1. bare W(110) vs. a-SiO2 (4.1 OH/nm²), initial uptake of (cyclopentadienyl)tris(dimethylamido)hafnium after the inhibitor (dimethylamino)trimethylsilane (100 Pa; a layer with a one-molecule gap in each cell wherever it stays), precursor at 10 Pa: transition-state theory on optB88-vdW//r2SCAN+rVV10 (no better than guessing on published processes) (remark: r2SCAN+rVV10 missed its lab check on sticking probabilities; first steps on ideal surfaces, not a film's selectivity; one patch of a glass that a learned potential made; the slab has a lower form; this approach missed its lab check on selectivity; uptake on SiO2 is rough; uptake on W(110) may be too high) orders of magnitude by which uptake on W(110) is faster than on SiO2 at 150 °C 0.0, orders of magnitude by which uptake on W(110) is faster than on SiO2 at 250 °C -0.3